| Compound | Symmetry | Case | Method | Scalar surface stress ½ Tr f (positive if tensile) [N/m] |
|---|---|---|---|---|
| VZn₃(111) slab | No. 123 | top layer VZn₃, then VZn₃ | r²SCAN | 0.7 |
| BiScTeO₆(10-10) slab | No. 163 | top layer Sc (out of ScTe), then 2 O, 2 O, Te (out of ScTe) and 2 O | r²SCAN | 0.5 |
| hexagonal vanadium diboride(10-11) slab | - | top layer B, then V | r²SCAN | 4.8 |
| Sc₅ZrNi₄(101) slab | No. 123 | top layer Ni, then Sc and Ni | r²SCAN | 0.5 |
| C15 Laves phase BaPt₂(110) slab | - | top layer half a plane of Pt, then BaPt | r²SCAN | 1.1 |
| ErCu₄Al₈(110) slab | No. 139 | top layer half a plane of ErCu₂, then 2 Al | r²SCAN | 1.0 |
| Mg₂Rh(101) slab | No. 139 | top layer half a plane of Rh, then Mg | r²SCAN | 0.8 |
| Ti₅Si₂C₃(01-12) slab | No. 166 | top layer Si, then Ti, Ti, C and TiC | r²SCAN | 1.9 |
| Ni₃Pd₂(01-12) slab | No. 166 | top layer Pd, then Ni | r²SCAN | 1.4 |
| BaGe | Cmcm | (001) surface, ending in half a plane of BaGe over BaGe | r²SCAN | 0.6 |
| Sr₂SeS(110) slab | No. 123 | top layer Sr₂SeS, then Sr₂SeS | r²SCAN+rVV10 | 0.8 |
| AuInO2 | R-3m | (01-12) surface, ending in O over AuIn | r²SCAN | 1.2 |
| Ta₄Nb₅In(101) slab | No. 123 | top layer TaNb, then TaNb and NbIn | r²SCAN | 1.6 |
| cubic Laves phase NbCo₂(110) slab | - | top layer half a plane of Co, then NbCo | r²SCAN | 1.9 |
| LaNiO₃(001) slab | No. 62 | top layer 2 O, then O | r²SCAN | 0.9 |
| PrNiGe2 | Cmcm | (131) surface, ending in Ni over Ge | r²SCAN | 1.0 |